Computed values

Formula & Space group & Case & Method & Transition level ε(0/1-) measured from the VBM [eV] & Transition level ε(0/1-) measured down from the CBM [eV] \\
\hline
ZnBaAsF & #129 & lithium incorporated on the zinc sublattice (LiZn) & HSE06 & 0.04 & 0.97 \\